DFT results

formula, theory, minimum atom–atom distance between film and substrate [angstrom], interface dipole [eV]
MoSi₂(001) [I4/mmm] on an In₂Ge₂O₇(010) [C2/m] substrate, r²SCAN+rVV10, 1.73, 0.26